compound, symmetry, theory, "absorption cross section per particle volume (C_abs/V) for a small sphere immersed in water, 400 to 700 nm [μm²/μm³]", "absorption cross section per particle volume (C_abs/V) for a small sphere immersed in water, 700 to 1350 nm [μm²/μm³]"
V6RhGe, Pm-3, r²SCAN, 11, 2.5
SrSc2Pt2, I4/mmm, r²SCAN, 23, 7.4
TiIrPdAl, I-4m2, r²SCAN, 9.6, 3.4
BaPt2AlSn, P21/m, r²SCAN, 27, 5.5
LaMg11Pt, C2/m, r²SCAN, 16, 3.4
NiRhPt2, P4/mmm, r²SCAN, 9.7, 2.1
NiZrSnSe3, Cmcm, r2SCAN+rVV10, 13, 2.0
Nb13Au3, Pmmm, r²SCAN, 12, 3.0
Mg2Co3P, R-3m, r²SCAN, 18, 3.6
Li3In2, R-3m, r²SCAN, 11, 8.7
SrAg8Al4, I4/mmm, r²SCAN, 18, 3.8
Sr2AgAu3In4, P-4m2, r²SCAN, 29, 5.3
ZrAgZnSn, Pmmm, r²SCAN, 14, 6.3
Pt2PdGe, Fmmm, r²SCAN, 11, 2.8
Sr4SbAs, P4/mmm, r2SCAN+rVV10, 7.5, 11
Y6In2ON, Fm-3m, r²SCAN, 18, 3.4
Ba2RhAu3Sn4, P-4m2, r²SCAN, 23, 6.0
Ca8P5Se, I-4, r²SCAN, 2.7, 5.2
AuZn2Ga8, C2/m, r²SCAN, 7.0, 2.4
Tb3Pd7P4, C2/m, r²SCAN, 14, 6.7
CaPd4As3, P4/mmm, r²SCAN, 21, 9.1
Pd14SnTe, P4/mmm, r²SCAN, 17, 4.3
La8Mg2Ag, C2/m, r²SCAN, 18, 4.0
CaYPdGa, Amm2, r²SCAN, 30, 5.7
Hf2RhZn, P4/mmm, r²SCAN, 16, 5.2
RhPd2In4, I4/mmm, r²SCAN, 22, 8.1
Y5Sn3S, P63/mcm, r²SCAN, 15, 6.1
YPt2In7, I4/mmm, r²SCAN, 15, 4.7
MgIn2Al, P4mm, r²SCAN, 3.0, 0.80
Ba2Ag5Zn5, Pmmm, r²SCAN, 25, 3.8
CaSc2Ni3, P4/mmm, r²SCAN, 25, 7.0
BaPd5Al2, Immm, r²SCAN, 16, 5.7